{"compound": "Hg2Zn2OF6", "space_group": "Fd-3m", "system": "neutral oxygen interstitial (O_i), 44-atom supercell", "method": "DD-r²SCANH", "calculated widest gap near the Fermi level [eV]": 3.604, "calculated gap between filled and empty levels [eV]": 3.604}